PBEsol ΔSCF on r²SCAN+rVV10 geometries gives an N atom (bonded to 2 C and Sn) of intact adsorbed Sn(NMe2)4 on bare MgO(100) surface (at a coverage of 0.71/nm²) (remark: not checked against measurements) a ΔBE(N 1s) relative to N bound to 2 C and Sn in TDMASn vapor of -1.25 eV.

r²SCAN ΔSCF gives a-InGaZnO (In:Ga:Zn = 2:1:2) (pristine) (remark: such values missed their lab check; a learned potential made the glass) a ΔΔE_B(O 1s − Ga 2p), site mean, relative to crystalline β-Ga2O3, averaged over 7 quenched samples of -0.35 eV, a minimum over 7 quenched samples of the shift in mean BE(O 1s) − BE(Ga 2p) from crystalline β-Ga2O3 of -0.43 eV, a Δ(mean ΔBE O 1s − Ga 2p) vs crystalline β-Ga2O3, highest among 7 quenched samples of -0.27 eV, a run-to-run scatter (1σ, 7 melt-quench runs) of the change in average ΔE_B(O 1s − Ga 2p) of 0.05 eV, a change in the mean O 1s − In 3d binding-energy difference relative to crystalline In2O3, mean over 7 quenched samples of 0.08 eV and a lowest shift among 7 quenched samples in the mean O 1s minus In 3d binding-energy difference, referenced to crystalline In2O3 of 0.01 eV.

HSE06 + one-dimensional multiphonon theory gives a phosphorus-on-oxygen substitution in monoclinic Ga2O3 (on the O site with 4 Ga neighbours at a mean 2.01 Å, and after taking an electron on the O site with 3 Ga neighbours at a mean 1.87 Å, net spin 0 μB at charge +7 and 1 μB at charge +6) (remark: it has rearranged away from the named sites; the same atoms are lower as another defect; one charge is never the lowest (negative U); an unsure charge correction; one vibration describes it poorly; from an extrapolated curve; near or past the s-wave limit, so it only shows fast capture; such values missed their lab check badly, and real capture can be far faster) a direct multiphonon electron capture cross-section at room temperature, charge state +7 of 1.3e-11 cm², a direct multiphonon electron capture cross-section at 150 K, charge state +7 of 2.7e-11 cm², a direct multiphonon electron capture cross-section at 450 K, charge state +7 of 8.3e-12 cm², an electron capture coefficient C_n at room temperature by direct multiphonon capture, initial charge state +7 of 0.00030 cm³/s and an E_a of the electron capture cross section around 300 K, defect initially in charge state +7 of -0.03 eV.

r²SCAN+rVV10 gives a freestanding ZrO2 membrane with (011) faces and 12 cation layers, derived from the polar oIII polymorph (Pca2_1) (c as the polar axis, uptake of 3 H2O per surface plus transfer of 1 H⁺ from the positive to the negative surface, cell area 38 Å²) (remark: not checked against measurements) a surface energy σ (mean of both faces, relative to the crystal and free H2O at 0 K) of -0.12 J/m^2 and an excess energy over the bulk monoclinic (P21/c) polymorph and free H2O molecules at 0 K of 12.1 meV per cation.

r²SCAN+rVV10 gives monolayer WS2 on a polar monolayer of α-In2Se3 (√7×√7 on 2×2 cells, rotated by 19°, the polar layer strained to fit, the polar layer's dipole towards WS2, which lies on its fourfold side) (remark: not checked against measurements) an interlayer binding energy of 14.02 meV Å⁻², an interlayer distance between facing atomic planes of 3.400 angstrom, a vacuum-to-vacuum electrostatic potential step (top minus bottom) of 1.272 V and a polar-layer-to-WS2 electron transfer per unit area of -0.19 ×10¹² cm⁻².

HSE06 on r²SCAN geometries gives an O atom (bonded to 3 In; 3.48 Å from the defect) at an O vacancy holding one H (charge -1; as H on metal; the missing O was bonded to 2 In and 1 Ga; nearest metals Ga at 1.9 Å, In at 2.2 Å, In at 2.3 Å, In at 3.0 Å and In at 3.6 Å) in amorphous In-Ga oxide (In:Ga = 2:1) (remark: such values missed their lab check; a learned potential made the glass; it may ionize in a larger cell; metals trap two of the electrons, and in HSE06 such forms are almost never as stable as charge +1; includes a lasting rearrangement of the glass) a nuclear quadrupole coupling constant C_Q of ¹⁷O of 4.26 MHz.

RPBE//rev-vdW-DF2 gives atomic Cl adsorbed on Ru/Si-terminated CsCl-type RuSi(110) precovered with 2.1 tmm per nm² (0.97 nm² cell, tmm: trimethylenemethane) (remark: the same calculation in rev-vdW-DF2 missed its lab check on clean surfaces) an adsorption energy (negative values indicate binding) of -2.77 eV and a shift in adsorption energy vs. the clean surface (positive if weaker) of -0.25 eV.

LAK on r²SCAN geometries predicts that an O atom (bonded to 2 In and 1 Zn; 3.46 Å from the defect) at interstitial H (charge +1; as a hydroxyl; nearest metals Ga at 2.7 Å, In at 2.7 Å, In at 2.8 Å, In at 2.9 Å and In at 3.0 Å) in a-InGaZnO (In:Ga:Zn = 4:1:1) (remark: such values missed their lab check; a learned potential made the glass; includes a lasting rearrangement of the glass) has a nuclear quadrupole coupling constant C_Q of ¹⁷O of 2.92 MHz.

HISS gives interstitial O2 in amorphous In-Ga-O (In:Ga = 1:2) (remark: a learned potential made the glass; not checked against measurements; it may sooner change its charge at most sites; a lower hop is often missed; one hop doesn't show how mobile it is; the sites that gave a value needn't be typical) a standard deviation across sites next to voids of the minimum single-jump diffusion barrier of O2 (q = 0) of 0.95 eV.

r²SCAN+rVV10 gives two-layer GaS in parallel orientation (lower layer AbbA, upper layer BccB) (anion sites in capitals, lowest plane first, at a biaxial strain of -4%) (remark: not checked against measurements) a valence-band maximum (VBM) energy referenced to the upper vacuum level, at a fraction 0.25 of the path from Γ to K of -6.493 eV, a layer 1 character of the valence-band maximum (bottom layer = 1) of 49 %, a layer 2 character of the valence-band maximum (bottom layer = 1) of 51 %, a CBM at K vs. vacuum (top surface) of -3.823 eV, a wavefunction weight on layer 1 from the bottom at the conduction band edge E_c of 98 % and a wavefunction weight on layer 2 from the bottom at the conduction band edge E_c of 2 %.

HSE06 gives a vacant phosphorus site adjacent to a silicon-on-gallium substitution in zinc-blende GaP (charge +1, spin 1/2, about Cs symmetry, nucleus: P with 1 Si at 2.29 Å and 3 Ga at 2.39 Å, 2.29 Å from the atom with the most spin) (remark: this charge is never the stable one) a net unpaired spin inside the atomic Voronoi polyhedron of 0.039 electrons, an atomic s spin population ρ_s (PAW sphere) of 0.003 electrons, a p contribution to the site's PAW-sphere spin magnetisation of 0.017 electrons and a d-orbital spin population in the atom's PAW sphere of 0.003 electrons.

PBEsol gives the band of the rock of NH2 bonded to two Si (one mode per cell) at the reacting site after the step N-MoF5* + NH3 → N-MoF4(NH2)* + HF (earlier: MoF6 binds at N-H and loses F as HF; one surface proton had also moved) on β-phase Si3N4 (0001) surface with areal densities of 6.0 NH2/nm² and 6.0 NH/nm² (1.5 nm² surface cell) (remark: such values missed their lab check in r2SCAN+rVV10; the product may have lower forms; less sure, as it couples to atoms that were held) an ω_harm of 791 cm-1.

rev-vdW-DF2 predicts that the N2 adsorbate on Ir(111) precovered with ethylcyclopentadienyl at an areal density of 1.9 nm⁻² (supercell area of 1.61 nm²) has a d(N_ads–Ir_surf), shortest of 1.90 angstrom and an intramolecular N–N bond length of the adsorbed species of 1.13 angstrom.

binary-encounter-Bethe (BEB) theory on G0W0 levels//ωB97X-D3(BJ) predicts that gaseous GaI3 (name: gallium triiodide) (remark: not checked against measurements) has a total EI cross section (10 eV) of 0.0326 Å², a total EI cross section (12 eV) of 2.02 Å², a total EI cross section (15 eV) of 5.84 Å², a total EI cross section (20 eV) of 10.7 Å², a total EI cross section (30 eV) of 16.1 Å² and a total EI cross section (50 eV) of 19.0 Å².

r²SCAN predicts that a Ga atom (bonded to 4 O; to 5 O without the defect; 2.66 Å from the defect) at an O vacancy holding two H (charge +2; as one H on metal and a hydroxyl; the missing O was bonded to 1 In, 2 Ga and 1 Zn; nearest metals Ga at 1.7 Å, Zn at 2.0 Å, In at 2.2 Å, Ga at 2.9 Å and In at 3.8 Å) in amorphous In-Ga-Zn oxide (In:Ga:Zn = 2:1:1) (remark: not checked against measurements; a learned potential made the glass; without the cell's charged background, about 0.2 eV higher per unit of positive charge; with the core hole its sign may differ) has a Ga 1s binding energy shift without final-state effects, relative to the Ga average in the defect-free film of 0.25 eV and a Ga 1s binding energy shift without final-state effects, relative to the same atom in the absence of the defect of -0.06 eV.

LAK ΔSCF on r²SCAN geometries gives an O atom (neighbours Zn at 1.90 Å (which has 4 O), Zn at 1.99 Å (5 O), In at 2.03 Å (4 O); 3.15 Å from the defect) at an O vacancy holding one H (charge +1; as H on metal; the missing O was bonded to 1 In and 2 Zn; nearest metals Zn at 1.8 Å, Zn at 1.9 Å, In at 2.4 Å, In at 3.4 Å and Zn at 3.5 Å) in amorphous In-Zn oxide (In:Zn = 1:1) (remark: not checked against measurements; a learned potential made the glass; without the cell's charged background, about 0.2 eV higher per unit of positive charge) an O 1s core-level shift (CLS) from the mean O binding energy in the pristine film of -0.07 eV.